When an O atom (bonded to 2 Ga and 1 Zn; 3.23 Å from the defect) at an O vacancy (charge +2; the missing O was bonded to 2 In and 2 Zn; nearest metals Zn at 2.1 Å, In at 2.3 Å, In at 2.3 Å, Zn at 2.4 Å and Zn at 3.5 Å) in amorphous In-Ga-Zn oxide (In:Ga:Zn = 2:1:3) is calculated with r²SCAN (remark: such values missed their lab check; a learned potential made the glass; the sign means little, as η is near 1), the C_Q(¹⁷O) is -4.32 MHz and the electric-field-gradient (EFG) asymmetry η is 0.94.

We ran r²SCAN+rVV10 on Sc/P co-substituted rutile TiO2 (1 Sc and 1 P per 16 f.u., each replacing one Ti) (lowest arrangement found, stress-free, space group Fmm2, the ideal rutile cell's axes a ≤ b) (remark: not checked against measurements; functionals disagree on whether it's polar; the cell is polar, so this may be a frozen ferroelectric's response; undoped rutile TiO2 comes out much too soft; includes local shifts around the defects) and found that its point-charge polarization with formal ionic charges is 3.1 μC cm⁻².

When the dissociation of adsorbed CH3OH into adsorbed CH3 and adsorbed OH on Ru(0001) bearing 0.6 p-cymene molecules per nm² (1.59 nm² cell, cymene: p-cymene) is calculated with RPBE//rev-vdW-DF2, the reaction barrier measured from the adsorbed reactant is 1.88 eV, the reverse barrier referenced to the products adsorbed separately is 2.38 eV and the energy of the activated complex relative to the reactant in the gas phase is 1.88 eV.

We ran LC-ωPBE-D3(BJ)/SMD//B3LYP-D4 on the aqueous cleavage of the Si-H bond of Si-H at a corner of a ten-atom cage cut from silicon and capped with H, as on a (111) face (a cluster model of silicon) by acid hydrolysis with H3O⁺ (3 further explicit waters, etchant at 1 mol/L, direct path with no adduct) (remark: this method missed its lab check; the change with temperature is unreliable; probably too high, as the hydronium must stay beside the bond) and found that its log10 k (Eyring, per bond, k in s⁻¹, 80 °C, 1 M etchant) is -17.2 and its log10 k (Eyring, per bond, k in s⁻¹, 160 °C, 1 M etchant) is -13.5.

We ran transition-state theory on rev-vdW-DF2//r²SCAN+rVV10 on the reaction Si-H* + Al(iBu)3 → Si-Al(iBu)2* + isobutane (ligand exchange on a hydrogen-ended surface) on Si(100)-(2×1), with one H on each dimer atom (1.18 nm² cell) (remark: not checked against measurements; crowded by its periodic images) and found that its decadic logarithm of the unimolecular rate constant (s⁻¹) for reaction of the adsorbed complex at 100 °C is 1.3, its decadic logarithm of the unimolecular rate constant (s⁻¹) for reaction of the adsorbed complex at 200 °C is 3.7, its decadic logarithm of the unimolecular rate constant (s⁻¹) for reaction of the adsorbed complex at 300 °C is 5.3 and its decadic logarithm of the unimolecular rate constant (s⁻¹) for reaction of the adsorbed complex at 400 °C is 6.4.

We ran HSE on a Ge-on-Al substitution complexed with an Al-site vacancy in wurtzite AlN (charge +1, spin 3/2, about Cs symmetry, nucleus: Al with 4 N at 1.87 to 1.90 Å, 4.61 Å from the atom with the most spin) and found that its ²⁷Al quadrupolar coupling constant is 4.52 MHz, its EFG asymmetry (Vxx − Vyy)/Vzz is 0.03, its local spin population from Voronoi analysis is -0.002 electrons, its net s-electron spin within the atom's projector augmented-wave sphere is -0.003 electrons, its atomic p spin population ρp (PAW sphere) is -0.006 electrons and its integrated d spin density inside the atomic PAW sphere is 0.004 electrons.

When a Cl atom (in Cl3Ti; bonded to Ti) of the adsorbed product of the step TiCl4 → TiCl3* + Cl* on uncovered (111) face of aluminum (coverage 0.91 per nm²) is calculated with r²SCAN on r²SCAN+rVV10 geometries (remark: the product may have lower forms), the net Bader charge of the chlorine atom in the ground state is -0.61 e, the Bader charge of Cl with the core hole (hole charge included) is -0.01 e and the screening electrons gained by the adsorbate with the core hole (Bader count, which overstates charge transfer) is 0.72.

When SiI2CH3* on Si-terminated HfSi(210) (cell axes b < c < a) is calculated with rev-vdW-DF2, the net adsorbate charge (Bader partitioning of the electron density) is -0.65 e, the adsorption-induced work function shift Δφ for a surface area of 1.07 nm² per adsorbate is 0.01 eV and the wavenumber of the stiffest harmonic adsorbate mode is 3037 1/cm.

When an AbbA CbbC Ga2SSe homobilayer of GaSe-type layers, sequence Se-Ga-Ga-S / S-Ga-Ga-Se from the bottom up (sites lettered from the bottom, anions in capitals) is calculated with optB86b-vdW (remark: not checked against measurements), the valence band maximum with respect to the top-surface vacuum level is -5.728 eV and the E_CBM w.r.t. the vacuum above the top surface is -4.012 eV.

When an O atom (in C3H8AlO2; bonded to C and Al; accepting an H bond from O) of the adsorbed product of the step O-AlMe(OiPr)* + H2O → O-Al(OH)(OiPr)* + CH4 (earlier: AlMe2(OiPr) monomer binds at O-H and loses Me as CH4) on a-Ta2O5 functionalized with OH at 4.7 groups/nm² (coverage 0.79 per nm²) is calculated with PBEsol ΔSCF on r²SCAN+rVV10 geometries (remark: not checked against measurements; one small patch, and a learned potential made the glass; the surface is metastable, as it has a lower form; the product may have lower forms), the O 1s core-electron binding energy shift (ΔCEBE) from O bonded to both C and Al in an isolated (CH3)2AlOCH(CH3)2 molecule is -1.07 eV.

We ran PBEsol + non-self-consistent spin-orbit coupling on rescaled r²SCAN geometries on a free-standing 0.62 nm diameter [100] nanowire of TaC in Fm-3m (12 atoms per repeat, as Ta6C6) and found that its N(EF) is 0.517 states/(eV atom).

We ran RPBE on r²SCAN geometries on Mg hopping between interstitial positions in NTa in P-62m (remark: not checked against measurements) and found that its diffusion barrier along [001] is 0.62 eV and its migration energy for three-dimensional diffusion is 0.66 eV.

We ran r²SCAN on an O atom (of a hydroxyl; neighbours Ga at 1.93 Å (which has 5 O), Ga at 2.11 Å (4 O); H at 0.968 Å; 0.97 Å from the defect) at interstitial H (charge -1; as a hydroxyl; nearest metals Ga at 2.4 Å, Ga at 2.6 Å, Zn at 2.7 Å, Ga at 3.0 Å and Ga at 3.2 Å) in amorphous Ga-Zn oxide (Ga:Zn = 5:1) (remark: not checked against measurements; a learned potential made the glass; metals trap two of the electrons; includes a lasting rearrangement of the glass; without the cell's charged background, about 0.2 eV higher per unit of positive charge; with the core hole its sign may differ) and found that its initial-state O 1s core-level binding energy shift relative to the O average in the defect-free film is 0.15 eV and its initial-state contribution to the O 1s binding energy shift, referenced to the same atom with no defect present is 0.28 eV.

We ran TASK on interstitial H near the interface of non-crystalline SiO2 on β-Ga2O3(-201) (5.2 Å into the β-Ga2O3 from interface 1, bonded to 1 O at charge +1, bonded to 1 Ga at charge -1) (remark: one site in one model; a metastable level in HSE06; the H stays a proton, with its electrons on the stack's own atoms; the same calculation in HSE06 missed its lab check) and found that its (0/-1) charge transition level above the VBM of β-Ga2O3 is 2.30 eV.

When SF6 adsorbed on GaN(0001), with OH on three in four of the top Ga atoms and H2O on the rest (coverage 0.95 per nm², intact) is calculated with r²SCAN+rVV10 (remark: not checked against measurements; the slab has an unscreened polarization field; the surface is metastable, as it has a lower form), the adsorbate binding energy Eb (more negative = stronger binding) is -0.24 eV.

When an In atom (with a share of the trapped electrons; neighbours O at 2.11, 2.22, 2.35, 2.45 and 2.49 Å; nearest metal In at 2.74 Å; 5.95 Å from the defect) at interstitial H (charge -1; as a hydroxyl; nearest metals Ga at 2.3 Å, Zn at 2.5 Å, Zn at 3.0 Å, In at 3.2 Å and Zn at 3.4 Å) in amorphous In-Ga-Zn-O (In:Ga:Zn = 1:3:2) is calculated with r²SCAN (remark: a learned potential made the glass; metals trap two of the electrons, and in HSE06 such forms are almost never as stable as charge +1), the excess s-electron population in the atomic sphere over that of the same atom in the absence of the defect is 0.12.

We ran HSE06 ΔSCF on an O atom (bonded to 3 Al at 1.73 to 1.90 Å; 4.3 Å from the defect's centre; 2.9 Å into the amorphous Al2O3 from the interface at the Ga face (0001) of GaN) at interstitial H (charge -1; 3.3 Å into the amorphous Al2O3 from the interface at the Ga face (0001) of GaN) in a stack of Al2O3/GaN(0001) stack (remark: atoms' shifts narrowly missed their lab check; one small model of the interface; the glass has partly ordered; includes a wider rearrangement of the stack) and found that its O 1s core-level shift relative to the same atom in the defect-free structure is -0.09 eV.

We ran r²SCAN on a Fe-on-Mo substitution in Mo2N in I41/amd (remark: not checked against measurements; the host's order may not be its lowest; the perfect host can distort, which makes this less sure; the ideal crystal is unstable in this method; may not be converged with the cell's size) and found that its solution energy of Fe relative to bulk Fe and bulk Mo is 0.24 eV.

When wurtzite AlN co-doped with 25% Mg and 25% Hf on the cation sublattice, with the dopants forming complete columns along the c axis (stress-free, Al24Mg12Hf12N48 cell, uniform polarization reversal through the layered hexagonal structure) is calculated with r²SCAN (remark: the same calculation in r2SCAN+rVV10 missed its lab check; real films switch at far lower fields), the Ec (intrinsic, max. path slope, forward) is 10.6 MV/cm and the Ec (intrinsic, max. path slope, backward) is 10.6 MV/cm.

When SiHCl3 adsorbed on Si-terminated C54-TiSi2(111) precovered with 4.4 CH3CH(CH3)O per nm² (1.36 nm² cell) is calculated with optB88-vdW//rev-vdW-DF2 (remark: the same calculation in rev-vdW-DF2 missed its lab check on clean surfaces; the surface itself rearranges; the layer rearranges into a lower form than its reference; the search may have missed a lower arrangement of the layer), the adsorption energy ΔE_ads (exothermic negative) is -0.42 eV.

When Pd-site Sn in amorphous Pd80Si20 (mean over sites) is calculated with PBEsol on r²SCAN geometries (remark: not checked against measurements; a learned potential made the glass; sites were chosen for an easy hop of the host's atom), the barrier to jump into a neighbouring Pd vacancy is 0.18 eV.

We ran RPBE//r²SCAN+rVV10 on the reaction 1/2 Cl2(g) → Cl(surface) on Rh(100) + 20.9 Cl/nm² (adsorbed on the bare surface) (1.15 nm² cell) (remark: r2SCAN+rVV10 missed its lab check; a rebuilt layer, which a real surface needn't reach; r2SCAN+rVV10's magnetism here may be an artefact) and found that its average reaction energy from zero to this coverage is -0.72 eV and its avg. reaction energy, initial coverage 13.9 nm⁻², final coverage as stated is -0.29 eV.

When Ti on Ir's site in IrAl in Pm-3m is calculated with PBEsol on r²SCAN geometries (remark: not checked against measurements), the solution energy of Ti relative to bulk Ti and bulk Ir is 1.45 eV.

When antipolar Pbca-Hf0.5Zr0.5O2 with 6.25% of the host cations replaced by tin (clamped to the polar phase's (111) plane at 0% biaxial strain, in its own lowest orientation, one quasi-random Hf15Zr15Sn2O64 cell) is calculated with r²SCAN+rVV10, the volume per cation site is 33.34 Å3 and the σ∥ (mean in-plane stress, tensile positive) is 1.3 GPa.

When an O atom (of a hydroxyl; neighbours Zn at 1.98 Å (which has 4 O), Zn at 2.02 Å (4 O), Zn at 2.03 Å (4 O); H at 1.008 Å; 1.01 Å from the defect) at interstitial H (charge +1; as a hydroxyl; nearest metals Zn at 2.4 Å, Zn at 2.5 Å, Zn at 2.5 Å, Zn at 2.6 Å and Zn at 2.6 Å) in Ga-Zn-O in the amorphous phase (Ga:Zn at. ratio 1:5) is calculated with HSE06 on r²SCAN geometries (remark: such values missed their lab check; a learned potential made the glass), the C_Q(¹⁷O) is -4.09 MHz and the electric-field-gradient (EFG) asymmetry η is 0.76.

When Mg on Si's site next to interstitial Na in α-quartz SiO2 in P3221 (charge 0, spin 1/2, about C1 symmetry, nucleus: Na with 6 O at 2.19 to 2.46 Å, part of the defect, 2.46 Å from the atom with the most spin) is calculated with PBEsol on HSE06 geometries (remark: the isotropic part lacks core polarization), the isotropic part of the sodium-23 hyperfine tensor is -2.69 MHz and the anisotropic ²³Na hyperfine constant b (A∥ = a + 2b) is 0.60 MHz.

When orthorhombic Pmc2₁ MgZnO2 with Nb at 1.3×10²¹ cm⁻³ on 6.25% of Zn sites (ordered alloy, periodic array of neutral dopants, at the undoped r2SCAN lattice, no spin-orbit coupling) is calculated with LAK on r²SCAN geometries (remark: not checked against measurements), the mean energy of the lowest majority-spin Nb d level in the conduction band above the valence band edge is 2.98 eV, the lower edge of the lowest majority-spin Nb d band in the conduction band relative to the VBM is 2.97 eV, the maximum energy of the lowest majority-spin Nb d-like conduction-band resonance above E_VBM is 2.99 eV, the degree of filling of the lowest majority-spin niobium d impurity level in the conduction band is 100 % and the PDOS weight on Nb of the lowest majority-spin Nb-d conduction-band level is 81 %.

When a Se-on-O substitution in monoclinic O2Zr (on the O site with 3 Zr neighbours at a mean 2.09 Å, net spin 0 μB at charge +8 and 1 μB at charge +7) is calculated with HSE (remark: it has rearranged away from the named sites; one charge is never the lowest (negative U); an unsure charge correction), the generalized coordinate change ΔQ, charge states +8/+7 is 4.86 amu^½ Å and the maximum atomic displacement between charge states +8 and +7 is 0.57 angstrom.

When the gas-phase ion-pair formation e⁻ + W(NMe2) → W⁻ + NMe2⁺ (rearranged) + e⁻ is calculated with CCSD(T)//ωB97X-D3(BJ) (remark: not checked against measurements), the 0 K thermochemical limit for the reaction is 8.21 eV.

We ran r²SCAN+rVV10//rev-vdW-DF2 on chemisorbed atomic F adlayer on mixed Al/Cu-terminated θ-CuAl2(101) (1.41 nm² cell) (remark: not checked against measurements) and found that its mean formation energy per adsorbate at 0.7 per nm², against F2(g) is -4.51 eV.

We ran r²SCAN+rVV10 on rescaled rev-vdW-DF2 geometries on an isolated Nb impurity on an outermost-layer site of the (111) surface of ferromagnetic Ni (remark: the same calculation in rev-vdW-DF2 missed its lab check on pure metals) and found that its E_sub (Nb from Nb(s), Ni to FM Ni(s)) is -0.21 eV and its segregation energy ΔE_seg referenced to a like site 4.0 Å beneath the surface (negative values favour this site) is 0.09 eV.

We ran r²SCAN+rVV10 on H-terminated 4H-SiC(0001) (one H per top Si atom) after adsorption of 3.1 HCl per nm² (0.98 nm² cell) (remark: a rebuilt layer, which a real surface needn't reach; on the hexagonally stacked one of this polytype's two terraces; this method missed its lab check on level shifts) and found that its ΔE_vac vs. the unmodified surface (referenced to the potential deep in the slab) is 0.08 eV.